First-principles data

Formula & Symmetry & System & Method & Result \\
\hline
Ca$_{3}$IrO$_{6}$ (calcium iridium oxide) & P2$_{1}$/c & - & r2SCAN with the gap of HSE06, with independent particles & extinction coefficient κ of the film at a wavelength of 193 nm 0.13; Re(ñ) of the film at 193 nm 2.15 \\
alpha-dysprosium & - & (10-12) surface & r2SCAN & surface energy σ 1.12 J m⁻² \\